First-principles data

At the DFT (PBEsol) level, orthorhombic GaPtV (Cmcm, #63) (-4.5% uniaxial deformation along [010], cell otherwise fixed) (remark: doubtful) shows an energy relative to the unstrained structure of 32.00 meV per atom.
According to HSE06 hybrid DFT, rhombohedral Ga2InBN4 (R3m, #160) has a calculated VBM–CBM gap of 2.1 eV.